Relaxed structures from a DFT study of these cases:
- diethylzinc adsorbed on a full inhibitor layer of butanethiol (bound by BuSH → C4H9S* + ½ H2; 5.6 per nm²) on bare TiN(100)
- the reaction [C4H9S]* + ZnEt2 → Et* + [C4H9S]ZnEt (ZnEt2 = diethylzinc) at a full inhibitor layer of butanethiol (bound by BuSH → C4H9S* + ½ H2; 5.6 per nm²) on bare TiN(100)
- diethylzinc adsorbed on a full inhibitor layer of butanethiol (bound by BuSH → C4H9S* + ½ H2; 5.6 per nm²), less one molecule per cell, on bare TiN(100)
- the reaction [C4H9S]* + ZnEt2 → Et* + [C4H9S]ZnEt (ZnEt2 = diethylzinc) at a full inhibitor layer of butanethiol (bound by BuSH → C4H9S* + ½ H2; 5.6 per nm²), less one molecule per cell, on bare TiN(100)
- the reaction ZnEt2 → ZnEt* + Et* (ZnEt2 = diethylzinc) at a full inhibitor layer of butanethiol (bound by BuSH → C4H9S* + ½ H2; 5.6 per nm²), less one molecule per cell, on bare TiN(100)

They can include metastable forms and reference structures, such as a clean host or a free molecule. Learned potentials proposed many of the starting structures, and made any amorphous part.

A slab (C36H81N80S9Ti80), relaxed in r2SCAN+rVV10 with the first 80 atoms held:
286
Lattice="13.3585 0 0 0 13.3585 0 0 0 27.5" pbc="T T F"
N 0 0 6
N 6.679 0 6
Ti 4.676 0.668 6
Ti 11.355 0.668 6
N 2.672 1.336 6
N 9.351 1.336 6
Ti 0.668 2.004 6
Ti 7.347 2.004 6
N 5.343 2.672 6
N 12.023 2.672 6
Ti 3.34 3.34 6
Ti 10.019 3.34 6
N 1.336 4.008 6
N 8.015 4.008 6
Ti 6.011 4.676 6
Ti 12.691 4.676 6
N 4.008 5.343 6
N 10.687 5.343 6
Ti 2.004 6.011 6
Ti 8.683 6.011 6
N 0 6.679 6
N 6.679 6.679 6
Ti 4.676 7.347 6
Ti 11.355 7.347 6
N 2.672 8.015 6
N 9.351 8.015 6
Ti 0.668 8.683 6
Ti 7.347 8.683 6
N 5.343 9.351 6
N 12.023 9.351 6
Ti 3.34 10.019 6
Ti 10.019 10.019 6
N 1.336 10.687 6
N 8.015 10.687 6
Ti 6.011 11.355 6
Ti 12.691 11.355 6
N 4.008 12.023 6
N 10.687 12.023 6
Ti 2.004 12.691 6
Ti 8.683 12.691 6
Ti 0 0 8.112
Ti 6.679 0 8.112
N 4.676 0.668 8.112
N 11.355 0.668 8.112
Ti 2.672 1.336 8.112
Ti 9.351 1.336 8.112
N 0.668 2.004 8.112
N 7.347 2.004 8.112
Ti 5.343 2.672 8.112
Ti 12.023 2.672 8.112
N 3.34 3.34 8.112
N 10.019 3.34 8.112
Ti 1.336 4.008 8.112
Ti 8.015 4.008 8.112
N 6.011 4.676 8.112
N 12.691 4.676 8.112
Ti 4.008 5.343 8.112
Ti 10.687 5.343 8.112
N 2.004 6.011 8.112
N 8.683 6.011 8.112
Ti 0 6.679 8.112
Ti 6.679 6.679 8.112
N 4.676 7.347 8.112
N 11.355 7.347 8.112
Ti 2.672 8.015 8.112
Ti 9.351 8.015 8.112
N 0.668 8.683 8.112
N 7.347 8.683 8.112
Ti 5.343 9.351 8.112
Ti 12.023 9.351 8.112
N 3.34 10.019 8.112
N 10.019 10.019 8.112
Ti 1.336 10.687 8.112
Ti 8.015 10.687 8.112
N 6.011 11.355 8.112
N 12.691 11.355 8.112
Ti 4.008 12.023 8.112
Ti 10.687 12.023 8.112
N 2.004 12.691 8.112
N 8.683 12.691 8.112
Ti 4.694 0.654 10.211
Ti 11.374 0.673 10.219
N 2.678 1.337 10.233
Ti 0.652 1.997 10.208
Ti 7.365 2.022 10.241
Ti 10.023 3.32 10.247
Ti 5.995 4.661 10.243
Ti 12.701 4.686 10.222
N 10.681 5.346 10.241
Ti 1.98 6.004 10.24
Ti 8.665 6.025 10.211
Ti 4.682 7.335 10.24
Ti 11.338 7.372 10.221
Ti 0.678 8.689 10.223
Ti 7.329 8.677 10.236
Ti 3.331 10 10.231
Ti 10.025 10.034 10.222
Ti 12.675 11.345 10.231
Ti 6.028 11.357 10.222
Ti 2.019 12.666 10.201
Ti 8.675 12.699 10.245
N 6.686 0.012 10.268
N 9.362 1.331 10.279
N 5.342 2.666 10.271
N 12.026 2.68 10.261
Ti 3.338 3.362 10.255
N 1.329 4.001 10.274
N 8.016 4.015 10.276
N 3.993 5.346 10.281
N 6.672 6.668 10.273
N 13.344 6.692 10.266
N 2.673 7.998 10.273
N 9.338 8.032 10.261
N 5.336 9.352 10.269
N 12.025 9.351 10.265
N 1.331 10.686 10.264
N 8.02 10.683 10.269
N 4.019 12.004 10.255
N 10.683 12.037 10.269
N 0.011 13.342 10.26
N 4.621 0.619 12.243
Ti 2.692 1.333 12.211
N 0.712 1.935 12.24
Ti 10.679 5.347 12.223
N 8.726 6.054 12.243
N 2.079 12.698 12.22
N 11.444 0.695 12.253
N 7.42 2.038 12.298
N 5.938 4.64 12.307
N 12.651 4.743 12.286
N 1.907 5.981 12.298
N 11.279 7.341 12.283
N 4.725 7.372 12.274
N 0.718 8.711 12.259
N 7.276 8.652 12.293
N 3.274 9.98 12.293
N 10.076 10.059 12.256
N 12.632 11.33 12.299
N 6.073 11.385 12.254
N 8.621 12.667 12.298
Ti 6.668 0.04 12.366
Ti 9.39 1.336 12.39
Ti 5.344 2.667 12.381
Ti 12.061 2.666 12.373
N 3.324 3.327 12.441
N 10.036 3.347 12.426
Ti 1.276 3.998 12.367
Ti 8.025 4.021 12.391
Ti 3.97 5.336 12.398
Ti 6.693 6.645 12.375
Ti 13.326 6.724 12.365
Ti 2.685 7.984 12.371
Ti 9.331 8.055 12.367
Ti 12.032 9.341 12.376
Ti 5.337 9.367 12.377
Ti 1.333 10.709 12.369
Ti 8.027 10.678 12.372
Ti 4.032 11.98 12.354
Ti 10.685 12.058 12.379
Ti 0.035 13.32 12.365
S 10.267 0.114 14.514
S 6.042 1.471 14.519
S 13.327 3.008 14.529
S 7.661 5.396 14.542
S 3.583 6.707 14.533
S 12.932 8.188 14.543
S 8.925 9.458 14.508
S 4.929 10.791 14.511
S 0.98 12.188 14.488
H 3.892 0.394 14.719
H 12.008 4.98 14.872
H 8.075 12.607 15.022
H 1.377 5.94 15.139
H 5.49 4.588 15.198
H 6.753 8.616 15.156
H 2.753 9.954 15.158
H 12.158 11.466 15.223
H 10.745 7.44 15.272
C 4.564 0.917 15.414
H 3.451 2.765 15.383
H 10.491 3.117 15.543
C 12.369 4.178 15.53
C 8.97 12.839 15.611
C 6.441 4.731 15.72
C 2.328 6.036 15.673
C 7.702 8.788 15.677
C 3.704 10.12 15.678
C 13.118 11.645 15.719
C 11.704 7.628 15.769
H 6.792 3.743 16.029
H 2.65 5.033 15.968
H 8.075 7.812 15.997
H 4.074 9.141 15.992
H 9.33 11.894 16.025
H 4.89 0.164 16.135
C 3.827 2.044 16.122
H 0.108 10.686 16.11
H 8.287 1.406 16.241
H 13.057 4.636 16.247
H 12.066 6.68 16.167
H 1.977 0.974 16.283
C 11.213 3.514 16.266
H 12.646 0.27 16.391
H 11.109 9.554 16.52
H 7.056 10.653 16.516
H 3.025 11.964 16.538
H 5.876 6.613 16.577
H 1.788 7.91 16.558
C 8.635 0.479 16.706
H 10.106 5.318 16.653
H 4.524 2.59 16.765
H 11.595 2.649 16.821
C 12.978 12.679 16.825
C 6.265 5.649 16.919
C 2.183 6.944 16.889
C 11.538 8.624 16.907
C 7.51 9.72 16.864
C 3.516 11.045 16.872
C 2.669 1.498 16.95
H 1.499 3.311 17.03
H 6.746 12.879 17.035
C 10.527 4.482 17.223
H 9.538 0.728 17.274
H 3.178 7.138 17.305
H 12.528 8.875 17.308
H 8.489 9.981 17.281
H 4.499 11.335 17.262
H 0.604 12.864 17.269
H 8.638 3.437 17.399
H 7.245 5.843 17.373
H 4.343 4.894 17.517
H 5.666 8.85 17.548
H 11.03 12.041 17.476
H 0.287 6.191 17.582
H 9.677 7.822 17.638
H 1.723 10.105 17.6
C 7.557 13.3 17.641
H 3.058 0.749 17.65
C 1.92 2.574 17.718
H 11.281 4.909 17.896
C 12.014 12.238 17.918
H 6.551 1.819 17.995
C 9.426 3.829 18.045
C 5.327 5.061 17.968
C 1.291 6.367 17.983
C 10.667 8.076 18.034
C 6.65 9.101 17.96
C 2.705 10.399 17.989
H 7.963 12.464 18.221
H 1.091 2.151 18.291
H 5.697 4.073 18.27
H 1.676 5.387 18.286
H 7.095 8.151 18.273
H 3.197 9.47 18.298
H 12.355 11.285 18.339
H 2.58 3.097 18.415
H 11.098 7.138 18.398
H 11.55 0.875 18.627
C 6.994 1.003 18.573
H 9.816 2.993 18.632
H 8.968 4.539 18.737
H 4.807 6.936 18.934
H 0.77 8.248 18.934
H 10.11 10.005 18.869
H 6.021 10.958 18.896
H 1.998 12.226 18.924
C 11.886 13.273 19.027
H 6.219 0.595 19.226
H 7.774 1.434 19.205
C 5.185 5.945 19.2
C 1.191 7.276 19.201
C 10.527 9.05 19.198
C 6.484 10.007 19.172
C 2.529 11.311 19.195
H 12.848 0.081 19.518
H 2.176 7.455 19.639
H 11.501 9.258 19.65
H 7.452 10.234 19.626
H 3.498 11.602 19.609
H 6.15 6.087 19.694
H 11.17 12.96 19.791
H 4.498 5.509 19.928
H 5.858 9.541 19.936
H 0.556 6.837 19.974
H 9.876 8.649 19.977
H 1.962 10.819 19.988

A slab (C40H91N80S9Ti80Zn), relaxed in r2SCAN+rVV10 with the first 80 atoms held:
301
Lattice="13.3585 0 0 0 13.3585 0 0 0 30" pbc="T T F"
N 0 0 6
N 6.679 0 6
Ti 4.676 0.668 6
Ti 11.355 0.668 6
N 2.672 1.336 6
N 9.351 1.336 6
Ti 0.668 2.004 6
Ti 7.347 2.004 6
N 5.343 2.672 6
N 12.023 2.672 6
Ti 3.34 3.34 6
Ti 10.019 3.34 6
N 1.336 4.008 6
N 8.015 4.008 6
Ti 6.011 4.676 6
Ti 12.691 4.676 6
N 4.008 5.343 6
N 10.687 5.343 6
Ti 2.004 6.011 6
Ti 8.683 6.011 6
N 0 6.679 6
N 6.679 6.679 6
Ti 4.676 7.347 6
Ti 11.355 7.347 6
N 2.672 8.015 6
N 9.351 8.015 6
Ti 0.668 8.683 6
Ti 7.347 8.683 6
N 5.343 9.351 6
N 12.023 9.351 6
Ti 3.34 10.019 6
Ti 10.019 10.019 6
N 1.336 10.687 6
N 8.015 10.687 6
Ti 6.011 11.355 6
Ti 12.691 11.355 6
N 4.008 12.023 6
N 10.687 12.023 6
Ti 2.004 12.691 6
Ti 8.683 12.691 6
Ti 0 0 8.112
Ti 6.679 0 8.112
N 4.676 0.668 8.112
N 11.355 0.668 8.112
Ti 2.672 1.336 8.112
Ti 9.351 1.336 8.112
N 0.668 2.004 8.112
N 7.347 2.004 8.112
Ti 5.343 2.672 8.112
Ti 12.023 2.672 8.112
N 3.34 3.34 8.112
N 10.019 3.34 8.112
Ti 1.336 4.008 8.112
Ti 8.015 4.008 8.112
N 6.011 4.676 8.112
N 12.691 4.676 8.112
Ti 4.008 5.343 8.112
Ti 10.687 5.343 8.112
N 2.004 6.011 8.112
N 8.683 6.011 8.112
Ti 0 6.679 8.112
Ti 6.679 6.679 8.112
N 4.676 7.347 8.112
N 11.355 7.347 8.112
Ti 2.672 8.015 8.112
Ti 9.351 8.015 8.112
N 0.668 8.683 8.112
N 7.347 8.683 8.112
Ti 5.343 9.351 8.112
Ti 12.023 9.351 8.112
N 3.34 10.019 8.112
N 10.019 10.019 8.112
Ti 1.336 10.687 8.112
Ti 8.015 10.687 8.112
N 6.011 11.355 8.112
N 12.691 11.355 8.112
Ti 4.008 12.023 8.112
Ti 10.687 12.023 8.112
N 2.004 12.691 8.112
N 8.683 12.691 8.112
Ti 4.691 0.661 10.216
Ti 11.372 0.669 10.224
N 2.68 1.339 10.233
Ti 0.664 2.007 10.199
Ti 7.367 2.012 10.237
Ti 10.028 3.349 10.246
Ti 3.345 3.363 10.246
Ti 5.992 4.667 10.238
Ti 12.674 4.695 10.241
N 10.682 5.34 10.241
Ti 1.979 5.996 10.244
Ti 8.7 6.015 10.234
Ti 4.67 7.35 10.223
Ti 11.327 7.338 10.238
Ti 0.671 8.69 10.225
Ti 7.331 8.686 10.233
Ti 3.329 10.008 10.226
Ti 10.031 10.027 10.229
Ti 12.675 11.347 10.229
Ti 6.029 11.364 10.22
Ti 2.016 12.67 10.201
Ti 8.674 12.688 10.239
N 6.685 0.013 10.266
N 9.365 1.335 10.276
N 5.345 2.668 10.27
N 12.03 2.678 10.266
N 1.328 4.007 10.275
N 8.013 4.014 10.261
N 3.994 5.353 10.275
N 6.678 6.675 10.259
N 13.344 6.69 10.274
N 2.665 8.003 10.264
N 9.337 8.027 10.27
N 12.021 9.342 10.27
N 5.337 9.36 10.264
N 1.329 10.687 10.262
N 8.022 10.683 10.267
N 4.019 12.01 10.256
N 10.683 12.033 10.268
N 0.011 13.345 10.258
Ti 2.685 1.343 12.22
N 0.699 1.949 12.214
N 4.721 7.387 12.243
N 6.071 11.389 12.248
N 2.08 12.708 12.212
N 4.624 0.631 12.259
N 11.446 0.691 12.256
N 7.415 2.032 12.288
Ti 12.087 2.679 12.329
N 10.028 3.319 12.34
Ti 7.994 4.026 12.313
N 5.964 4.662 12.319
N 12.674 4.709 12.318
N 1.919 5.98 12.307
N 8.686 6.033 12.322
Ti 6.675 6.672 12.304
N 11.282 7.333 12.3
N 0.717 8.711 12.258
N 7.278 8.667 12.295
N 3.275 9.989 12.292
N 10.072 10.054 12.267
N 12.633 11.33 12.3
N 8.624 12.671 12.296
Ti 6.673 0.053 12.369
Ti 9.395 1.325 12.376
Ti 5.342 2.665 12.375
N 3.338 3.339 12.42
Ti 1.316 3.994 12.406
Ti 3.974 5.354 12.375
Ti 13.324 6.709 12.36
Ti 2.68 7.999 12.364
Ti 9.326 8.05 12.365
Ti 12.037 9.348 12.381
Ti 5.332 9.382 12.37
Ti 1.335 10.711 12.37
Ti 8.025 10.673 12.372
Ti 4.033 11.993 12.353
Ti 10.683 12.055 12.377
Ti 0.029 13.321 12.362
Ti 10.667 5.327 12.456
S 10.292 0.132 14.511
S 6.09 1.505 14.539
S 3.606 6.847 14.49
S 8.925 9.495 14.547
S 4.939 10.812 14.51
S 1.009 12.19 14.469
S 0.499 2.839 14.62
C 10.689 5.069 14.611
S 12.952 8.273 14.566
H 3.848 0.635 14.843
S 7.306 5.381 14.787
H 11.124 2.968 14.888
H 11.672 5.431 14.916
H 9.981 5.878 14.884
H 9.42 3.318 14.971
C 10.405 3.715 15.236
H 1.448 6.026 15.169
H 2.776 9.963 15.174
H 12.218 11.395 15.206
H 8.09 12.745 15.176
H 5.088 4.678 15.342
H 6.756 8.677 15.259
H 10.773 7.678 15.393
C 4.679 0.896 15.513
C 2.393 6.219 15.685
C 3.723 10.152 15.692
C 13.174 11.603 15.697
C 9.028 12.959 15.701
C 7.708 8.885 15.758
C 5.995 4.816 15.936
C 11.751 7.809 15.86
H 12.987 4.603 16.037
H 2.78 5.258 16.039
H 4.108 9.184 16.02
H 5 13.319 15.975
H 3.816 2.784 16.091
H 8.086 7.926 16.134
H 0.2 10.652 16.071
H 9.372 12.022 16.146
C 0.25 3.719 16.203
H 8.485 1.596 16.265
H 10.496 3.686 16.33
H 6.299 3.832 16.3
H 12.066 6.844 16.263
H 12.538 0.158 16.422
Zn 8.803 5.393 16.442
H 1.229 4.078 16.52
H 1.722 8.092 16.47
H 7.083 10.784 16.54
H 3.011 11.994 16.518
C 4.226 1.887 16.573
H 11.184 9.734 16.608
H 5.306 6.705 16.682
C 8.821 0.677 16.758
C 2.195 7.182 16.848
C 13.004 12.611 16.821
H 2.3 1.015 16.934
C 7.525 9.855 16.916
C 3.52 11.092 16.871
H 12.055 2.446 17.017
C 11.638 8.816 16.989
C 5.767 5.796 17.078
H 9.782 0.906 17.235
H 5.094 2.209 17.158
H 3.174 7.474 17.24
H 0.633 12.903 17.196
H 6.857 0.022 17.326
C 13.011 2.877 17.327
H 8.507 10.114 17.328
H 4.499 11.408 17.254
H 12.636 9.077 17.354
C 3.191 1.284 17.513
H 0.31 2.033 17.55
H 6.73 6.108 17.502
H 0.384 6.288 17.567
H 5.665 9.029 17.617
H 1.754 10.119 17.615
H 11.194 11.749 17.589
C 7.802 0.282 17.818
H 3.951 4.902 17.815
H 9.823 7.955 17.754
H 3.591 0.352 17.923
C 1.357 6.582 17.969
C 6.653 9.275 18.024
C 2.724 10.45 18.001
C 12.179 12.043 17.967
C 10.807 8.254 18.139
C 4.927 5.207 18.205
H 7.236 2.312 18.324
H 2.423 3.16 18.289
H 9.4 3.937 18.322
H 12.287 4.655 18.276
C 9.383 5.031 18.26
H 10.425 5.351 18.316
H 1.832 5.654 18.308
H 3.242 9.543 18.331
H 12.653 11.124 18.326
H 8.139 12.734 18.334
H 7.084 8.324 18.361
H 11.281 7.334 18.499
C 12.821 3.746 18.572
H 5.403 4.287 18.564
C 2.82 2.212 18.66
H 11.492 0.557 18.799
C 7.569 1.399 18.828
H 0.441 4.084 18.925
H 0.652 8.427 18.88
H 6.07 11.168 18.911
H 1.94 12.259 18.913
H 4.296 7.113 19.03
H 10.141 10.139 18.996
C 12.01 13.012 19.122
C 1.152 7.499 19.167
C 6.503 10.212 19.214
C 2.51 11.371 19.194
H 2.061 1.767 19.308
H 3.694 2.441 19.276
C 10.627 9.212 19.309
H 8.491 1.641 19.365
H 11.1 2.72 19.409
C 8.586 5.599 19.428
C 4.742 6.175 19.366
H 8.489 6.686 19.376
H 7.578 5.182 19.464
H 12.981 13.316 19.522
H 6.812 1.129 19.568
H 2.102 7.769 19.632
H 3.464 11.707 19.609
C 12.08 3.086 19.724
H 11.591 9.48 19.748
H 7.475 10.423 19.669
H 5.701 6.421 19.829
H 0.536 7.012 19.928
H 11.435 12.57 19.94
H 5.859 9.782 19.984
H 1.961 10.863 19.991
H 12.637 2.239 20.125
H 4.094 5.754 20.138
H 10.017 8.762 20.095
H 9.063 5.364 20.385
H 11.919 3.797 20.538

A slab (C34H77N80S8Ti80), relaxed in r2SCAN+rVV10 with the first 80 atoms held:
279
Lattice="13.3585 0 0 0 13.3585 0 0 0 30" pbc="T T F"
N 0 0 6
N 6.679 0 6
Ti 4.676 0.668 6
Ti 11.355 0.668 6
N 2.672 1.336 6
N 9.351 1.336 6
Ti 0.668 2.004 6
Ti 7.347 2.004 6
N 5.343 2.672 6
N 12.023 2.672 6
Ti 3.34 3.34 6
Ti 10.019 3.34 6
N 1.336 4.008 6
N 8.015 4.008 6
Ti 6.011 4.676 6
Ti 12.691 4.676 6
N 4.008 5.343 6
N 10.687 5.343 6
Ti 2.004 6.011 6
Ti 8.683 6.011 6
N 0 6.679 6
N 6.679 6.679 6
Ti 4.676 7.347 6
Ti 11.355 7.347 6
N 2.672 8.015 6
N 9.351 8.015 6
Ti 0.668 8.683 6
Ti 7.347 8.683 6
N 5.343 9.351 6
N 12.023 9.351 6
Ti 3.34 10.019 6
Ti 10.019 10.019 6
N 1.336 10.687 6
N 8.015 10.687 6
Ti 6.011 11.355 6
Ti 12.691 11.355 6
N 4.008 12.023 6
N 10.687 12.023 6
Ti 2.004 12.691 6
Ti 8.683 12.691 6
Ti 0 0 8.112
Ti 6.679 0 8.112
N 4.676 0.668 8.112
N 11.355 0.668 8.112
Ti 2.672 1.336 8.112
Ti 9.351 1.336 8.112
N 0.668 2.004 8.112
N 7.347 2.004 8.112
Ti 5.343 2.672 8.112
Ti 12.023 2.672 8.112
N 3.34 3.34 8.112
N 10.019 3.34 8.112
Ti 1.336 4.008 8.112
Ti 8.015 4.008 8.112
N 6.011 4.676 8.112
N 12.691 4.676 8.112
Ti 4.008 5.343 8.112
Ti 10.687 5.343 8.112
N 2.004 6.011 8.112
N 8.683 6.011 8.112
Ti 0 6.679 8.112
Ti 6.679 6.679 8.112
N 4.676 7.347 8.112
N 11.355 7.347 8.112
Ti 2.672 8.015 8.112
Ti 9.351 8.015 8.112
N 0.668 8.683 8.112
N 7.347 8.683 8.112
Ti 5.343 9.351 8.112
Ti 12.023 9.351 8.112
N 3.34 10.019 8.112
N 10.019 10.019 8.112
Ti 1.336 10.687 8.112
Ti 8.015 10.687 8.112
N 6.011 11.355 8.112
N 12.691 11.355 8.112
Ti 4.008 12.023 8.112
Ti 10.687 12.023 8.112
N 2.004 12.691 8.112
N 8.683 12.691 8.112
Ti 4.697 0.667 10.216
Ti 11.376 0.67 10.226
N 2.682 1.339 10.233
Ti 0.658 2.007 10.206
Ti 7.368 2.003 10.226
Ti 10.048 3.344 10.244
N 8.019 4.01 10.242
Ti 5.988 4.656 10.244
Ti 12.664 4.698 10.25
Ti 8.71 6.017 10.215
N 6.673 6.677 10.238
Ti 11.328 7.335 10.237
Ti 4.649 7.35 10.211
Ti 0.673 8.686 10.229
Ti 7.331 8.701 10.215
Ti 3.328 10.007 10.229
Ti 10.034 10.024 10.23
Ti 12.678 11.347 10.23
Ti 6.024 11.366 10.218
Ti 2.018 12.669 10.2
Ti 8.678 12.685 10.238
N 6.688 0.01 10.266
N 9.369 1.332 10.274
N 5.349 2.668 10.273
N 12.035 2.68 10.273
Ti 3.347 3.364 10.253
N 1.323 4.007 10.283
N 3.994 5.349 10.281
N 10.676 5.342 10.255
Ti 1.981 5.995 10.252
N 13.343 6.689 10.281
N 2.662 8.001 10.272
N 9.338 8.028 10.261
N 12.022 9.341 10.275
N 5.332 9.361 10.259
N 1.33 10.686 10.264
N 8.023 10.685 10.268
N 4.02 12.011 10.257
N 10.686 12.032 10.27
N 0.013 13.344 10.26
Ti 2.697 1.336 12.215
N 0.714 1.934 12.214
Ti 6.658 6.685 12.213
N 4.715 7.386 12.241
N 0.723 8.713 12.247
N 6.073 11.388 12.245
N 2.084 12.703 12.214
N 4.632 0.628 12.262
N 11.448 0.692 12.266
N 7.427 2.026 12.269
N 10.045 3.31 12.342
Ti 8.014 4.003 12.257
N 12.64 4.735 12.34
N 1.919 5.981 12.318
N 8.635 6.041 12.301
N 11.266 7.33 12.305
N 7.266 8.668 12.259
N 3.276 9.987 12.296
N 10.072 10.055 12.281
N 12.635 11.327 12.299
N 8.626 12.666 12.289
Ti 6.674 0.053 12.37
Ti 9.401 1.308 12.372
Ti 5.351 2.674 12.386
Ti 12.081 2.685 12.381
N 3.338 3.335 12.437
Ti 1.315 3.995 12.392
N 6.007 4.679 12.394
Ti 3.989 5.34 12.403
Ti 13.311 6.709 12.384
Ti 2.689 7.979 12.375
Ti 9.328 8.045 12.359
Ti 5.324 9.389 12.366
Ti 12.036 9.35 12.38
Ti 1.341 10.708 12.373
Ti 8.024 10.662 12.36
Ti 4.038 11.991 12.359
Ti 10.685 12.054 12.383
Ti 0.033 13.319 12.364
Ti 10.629 5.334 12.514
H 7.864 4.52 14.427
S 10.254 0.084 14.531
S 6.116 1.534 14.529
S 0.259 2.908 14.531
S 3.668 6.733 14.543
S 13.011 8.219 14.539
S 8.884 9.289 14.529
S 4.955 10.812 14.512
S 0.997 12.19 14.479
C 9.964 5.177 14.58
H 9.037 3.198 14.749
H 3.95 0.516 14.816
H 9.686 6.201 14.845
C 8.814 4.252 14.939
H 6.715 8.296 14.932
H 8.067 12.542 15.015
H 10.834 4.917 15.182
H 1.491 5.964 15.199
H 2.791 9.97 15.178
H 12.189 11.43 15.211
H 10.84 7.587 15.313
C 4.688 0.969 15.492
H 12.656 4.902 15.451
C 7.63 8.42 15.525
C 8.973 12.728 15.605
H 3.615 2.83 15.659
C 2.444 6.076 15.723
H 8.024 7.42 15.745
C 3.738 10.159 15.697
C 13.149 11.615 15.705
C 11.809 7.687 15.795
C 13.034 3.971 15.881
H 9.339 11.753 15.938
H 8.517 4.311 15.995
H 2.782 5.082 16.032
H 4.119 9.194 16.036
H 5.041 0.162 16.138
H 11.181 2.892 16.107
H 12.115 6.699 16.146
H 0.154 10.656 16.078
C 4.048 2.07 16.323
H 12.582 0.195 16.422
H 8.259 1.22 16.421
H 0.544 4.234 16.485
H 3.061 12.026 16.512
H 2.181 1.058 16.613
H 1.945 7.976 16.576
H 11.253 9.583 16.621
H 6.82 10.104 16.572
C 11.989 3.273 16.742
C 8.651 0.266 16.789
C 7.322 9.162 16.817
C 12.997 12.627 16.83
H 4.817 2.574 16.919
C 2.296 7 16.926
C 3.534 11.107 16.87
C 11.687 8.641 16.97
H 6.782 12.618 17.112
C 2.97 1.495 17.236
H 12.448 2.392 17.204
H 0.629 12.873 17.229
H 9.568 0.49 17.345
H 10.984 5.073 17.341
H 5.543 8.033 17.253
H 8.261 9.427 17.315
H 4.512 11.394 17.279
H 3.283 7.161 17.376
H 12.679 8.875 17.373
H 1.946 3.358 17.62
H 0.344 6.346 17.553
H 9.861 7.721 17.634
H 1.707 10.219 17.572
H 11.128 11.853 17.56
C 7.627 12.973 17.714
H 3.403 0.674 17.818
C 11.414 4.188 17.82
C 6.461 8.337 17.767
H 9.546 3.11 18.038
C 1.341 6.465 17.989
H 6.988 7.408 18.017
C 2.691 10.483 17.976
C 12.117 12.106 17.959
C 10.813 8.046 18.071
C 2.372 2.525 18.18
H 8.067 12.078 18.17
H 6.644 1.436 18.346
H 1.663 5.465 18.297
H 3.151 9.54 18.288
H 12.539 11.169 18.341
H 12.226 4.55 18.462
H 11.293 7.14 18.459
H 11.529 0.677 18.735
C 10.346 3.51 18.667
C 7.13 0.565 18.794
H 1.575 2.096 18.792
H 5.595 10.027 18.814
H 3.131 2.932 18.853
H 10.055 9.921 18.86
H 2.027 12.327 18.912
H 0.887 8.359 18.954
C 6.125 9.099 19.042
C 11.974 13.106 19.095
H 10.761 2.678 19.24
C 1.253 7.364 19.217
C 10.552 9.015 19.216
C 2.525 11.393 19.184
H 7.959 0.929 19.407
H 9.897 4.208 19.376
H 6.41 0.081 19.457
H 12.948 13.351 19.527
H 7.035 9.367 19.586
H 3.496 11.652 19.615
H 2.233 7.489 19.684
H 5.495 8.51 19.712
H 11.488 9.321 19.691
H 11.34 12.72 19.897
H 0.576 6.946 19.965
H 9.92 8.565 19.984
H 1.931 10.914 19.966

A molecule (C6H14SZn), relaxed in r2SCAN+rVV10:
22
C6H14SZn
C -0.369 0.397 2.351
C -0.484 -0.245 0.976
C -0.862 -1.717 1.035
C -1.152 -2.352 -0.317
S 0.299 -2.522 -1.441
H -1.323 0.355 2.882
H 0.373 -0.122 2.961
H -0.07 1.444 2.28
H 0.483 -0.139 0.464
H -1.222 0.298 0.371
H -0.073 -2.28 1.542
H -1.767 -1.82 1.647
H -1.945 -1.806 -0.833
H -1.502 -3.375 -0.182
Zn 0.741 -0.468 -1.884
C 1.252 2.303 -1.136
C 1.192 1.348 -2.333
H 1.986 1.981 -0.395
H 1.527 3.316 -1.444
H 0.29 2.372 -0.624
H 0.468 1.708 -3.07
H 2.157 1.327 -2.849
